{"formula": "Mn2Ir3Au2", "sg": "I4/mmm", "xc": "r2SCAN meta-GGA", "volume [Å3/atom]": 15.1}